an O vacancy near the HfO₂/In-terminated InP(001) interface (3.3 Å into the amorphous HfO2 from interface 1, the upper cation-terminated (001) face of InP against HfO2, at a site bonded to 4 Hf) was studied in HSE06 (remark: one site in one model; one charge is only metastable; this method missed its lab check; includes rebonding), where its vertical level above valence band of InP (charge 0 to +1) equals 0.79 eV, its relaxation energy after the vertical transition (charge 0 to +1) equals 1.19 eV and its mass-weighted displacement ΔQ between the charge states (+1/0) equals 7.2 amu^½ Å.